Computed values

- β-SnS (Cmcm): rev-vdW-DF2 threshold energy for strong absorption (10 per micrometer) 1.281 eV, reflectance R at λ = 589 nm 54.96 %, optical constant n at 589 nm 5.268, absorption index k at 589 nm 2.739, optical constant n at 193 nm 0.944, absorption index k at 193 nm 1.998; vs expt.: SnS (orthorhombic): refractive index 3.6 (single crystal, infrared, extrapolated to zero wavelength, excluding lattice and free-carrier parts, infrared reflection)
- rhombohedral intermetallic SrAg<sub>3</sub> (R-3m): LDA (remark: doubtful: it includes the strain energy of another functional's geometry) formation energy -0.14 eV/atom